Calculated properties

## LiMoS2 (P-1, #2), holes
r2SCAN + SOC results
remark: The undoped crystal's own electrons and holes change the coefficient by 10 μV/K or more up to 10¹⁹ per cm³ at 900 K, and the second set's often at heavier doping and lower temperature too. Those values hang on the gap, and on giving electrons and holes the same relaxation time. r2SCAN usually makes a gap too narrow. HSE06 gives these bands a gap of 1.59 eV
(PF/τ)_max (300 K): 13 ×10¹⁰ W/(m K² s)
(PF/τ)_max (600 K): 19 ×10¹⁰ W/(m K² s)
(PF/τ)_max (900 K): 23 ×10¹⁰ W/(m K² s)

## Ag6RuF12 (R-3)
r²SCAN results
average frequency weighted by the Ag partial VDOS: 97 1/cm
average frequency weighted by the Ru partial VDOS: 271 1/cm
average frequency weighted by the F partial VDOS: 243 1/cm

## LaCr(PO4)2 (P-3), at 300 K
r2SCAN+U results
cubic anharmonic force as a percentage of the harmonic force at classical thermal displacements: 13
four-phonon scattering as a percentage of all scattering of heat-carrying phonons: 18
percentage contribution of tunneling to thermal conductivity: 18

## Cu3Mo2O9 (Pnma)
HSE06 results
high-frequency dielectric constant ε∞: 3.79
optical index n: 1.95
birefringence: 0.115
sub-gap reflectivity R: 0.103
electronic dipole polarizability: 22.3 Å³ per formula unit